First-principles data

crystal & symmetry & case & method & result \\
\hline
La4Bi2AsN2 & No. 12 & - & DFT-PBEsol & electronic DOS in a window of about ±0.4 eV centered on the Fermi energy 0.340 states/eV per atom \\
L10 NiPt & No. 123 & cadmium substitutional on platinum, 6.25% Cd-doped & DFT-PBEsol & electronic DOS in a window of about ±0.4 eV centered on the Fermi energy 1.502 states/eV per atom \\
Pt6PdSn & P4/mmm & Ga substituting for Sn, 1 in 4 & r2SCAN+SOC & electronic DOS in a window of about ±0.4 eV centered on the Fermi energy 0.921 states/eV per atom \\
GaAl4N5 & I4/m & Pb substituting for Ga, 1 in 4 & r2SCAN+rVV10 & calculated largest spacing between adjacent energy levels near the Fermi level 1.953 eV; calculated electronic gap between occupied and empty levels 0.000 eV \\